Simulation summary

Sc on Hf's site near the interface of monoclinic HfO2(001) on amorphous SiO2, 1.1 Å into the monoclinic HfO2 layer from interface 2, 7-fold coordinated by O | hybrid DFT (HSE06) (remark: one site in one model; involves a charge at which the stack's own anions bond to each other; this method missed its lab check) | ε(+1/-1) − E_VBM (monoclinic HfO2): 1.28 eV | E_C(m-HfO2) − E(+1/-1): 4.41 eV | +1/-1 trap level above the valence band edge of amorphous SiO2: 1.89 eV | conduction band minimum of amorphous SiO2 minus the (+1/-1) charge transition level: 5.59 eV